First-principles data

We ran r2SCAN, averaged at 300 K on BeTe3Zn2 (Imm2, no. 44) and found that its direction-averaged hole mass is 0.426 m_e.

When Ag3CsTe2 (C2/m, no. 12) is calculated with r2SCAN+rVV10 with independent particles and HSE06's gap, at long wavelengths, the IPA birefringence Δn(0) in the static limit is 0.062 and the static refractive index in the independent-particle approximation is 2.81.